K3NiO2 in P41212 by r2SCAN => electron mass (in the ab plane) 8.2 m_e, electron mass (along c) 34 m_e
CoClF2 in P-1 by r²SCAN+U+rVV10 => electron mass (at 6° from b) 0.43 m_e, electron mass (at 6° from a) 4.1 m_e, electron mass (normal to the ab plane) 32 m_e
CaBi2O4 in R3m by r2SCAN => electron mass (in the ab plane) 0.52 m_e, electron mass (along c) 1.3 m_e
Ca1 O3 Pd1 in Pnma by r2SCAN => electron mass (along c) 1.3 m_e, electron mass (along a) 1.6 m_e, electron mass (along b) 9.9 m_e
C5H10Br2O2 in P21/c by r²SCAN+rVV10 => electron mass (at 20° from c) 2.2 m_e, electron mass (at 20° from the normal to the bc plane) 3.3 m_e, electron mass (along b) 3.9 m_e
Ag2 O7 V2 in Fdd2 by r2SCAN => electron mass (along b) 6.9 m_e, electron mass (along c) 11 m_e, electron mass (along a) 34 m_e
Fe1 Fr1 Mo2 O8 in P-3 by r²SCAN+U => electron mass (in the ab plane) 2.8 m_e, electron mass (along c) 41 m_e
Cl1 Cu1 Hg1 S1 in Pmma by r²SCAN+rVV10 => electron mass (along a) 0.30 m_e, electron mass (along c) 0.35 m_e, electron mass (along b) 0.65 m_e
Sr4Ti5Si4O22 in C2/m by r2SCAN => electron mass (along a) 0.61 m_e, electron mass (along b) 0.69 m_e
C13H13FO4S in P-1 by r²SCAN+rVV10 => electron mass (at 18° from [10−1]) 3.4 m_e, electron mass (along [101]) 5.2 m_e, electron mass (normal to the ac plane) 34 m_e
Fr1 Gd1 Se2 in R-3m by r²SCAN+rVV10 => electron mass (in the ab plane) 0.48 m_e, electron mass (along c) 0.60 m_e
Au2 O4 Y1 in C2/c by r2SCAN => electron mass (at 6° from the normal to the ab plane) 2.5 m_e, electron mass (at 6° from a) 3.8 m_e, electron mass (along b) 4.3 m_e
Bi2 Cs1 Na1 Pt1 in Cmcm by r²SCAN+rVV10 => electron mass (along a) 0.094 m_e, electron mass (along c) 0.73 m_e, electron mass (along b) 5.3 m_e
Cs2Mg2BiSb in P4mm by r²SCAN+rVV10 => electron mass (in the ab plane) 0.24 m_e, electron mass (along c) 1.1 m_e
CrIrCl6 in C2 by r²SCAN+U+rVV10 => electron mass (at 3° from [101]) 2.4 m_e, electron mass (along b) 10 m_e, electron mass (at 4° from [10−1]) 25 m_e
CaNb2O6 (calcium metaniobate) in P-31m by r2SCAN => electron mass (in the ab plane) 6.0 m_e, electron mass (along c) 6.9 m_e